Computed values

Within r2SCAN, the (11-23) surface of LuHf2B6 in R-3m is found to have a work function Φ of 4.0 eV.
Within r2SCAN, the (331) surface of C15 NbCo2 in Fd-3m is found to have a work function Φ of 4.1 eV.
KNi2P4(1 1 0) in I4/mmm (spin polarization neglected) was studied in r2SCAN, where its work function Φ equals 3.3 eV.
Na2Th3Ge3(10-10) in P63/mcm was studied in r2SCAN+rVV10, where its work function Φ equals 3.9 eV.
Within r2SCAN, the (0001) surface of NaZr2TaC2S2 in R-3m is found to have a work function Φ of 1.9 eV.
Within r2SCAN, Sc2CO(0 0 1) in I41/amd is found to have a work function Φ of 3.2 eV.
LaPd4B(0 1 5) in Pnma was studied in r2SCAN, where its work function Φ equals 3.8 eV.
Within r2SCAN, the (010) surface of Ho3Cu3AlSi2 in Amm2 is found to have a work function Φ of 3.0 eV.
Within r2SCAN, AcSn3(1 1 0) in Pm-3m is found to have a work function Φ of 3.7 eV.
Within r2SCAN, Cu2RhSiS4(0 0 1) in I-42m is found to have a work function Φ of 5.0 eV.
Within r2SCAN, Zr2Pb(11-20) in P63/mmc is found to have a work function Φ of 4.0 eV.
Within r2SCAN, Ba2MnPd2(0001) in P-3m1 is found to have a work function Φ of 2.5 eV.
Within r2SCAN+rVV10, SrSn2Bi(10-11) in R-3m is found to have a work function Φ of 3.3 eV.
ThTiN2(0 1 2) in Pnma was studied in r2SCAN, where its work function Φ equals 2.9 eV.
La3SnC(1 0 1) in Pnma was studied in r2SCAN, where its work function Φ equals 3.0 eV.
Within r2SCAN, ScHf2Ti6N9(01-18) in R-3m is found to have a work function Φ of 3.3 eV.